First-principles data

According to HSE06, a vacancy of N next to interstitial H in wurtzite GaN [P63mc] (charge +1, spin 1/2, about Cs symmetry, nucleus: Ga with 4 N at 1.94 to 1.95 Å, 3.12 Å from the atom with the most spin, mean of 2 alike) (remark: this charge is never the stable one; the isotropic part lacks core polarization) has an A_iso(⁶⁹Ga) of 49.2 MHz and a b(⁶⁹Ga) (axial hf term, A∥ = a + 2b) of 2.81 MHz.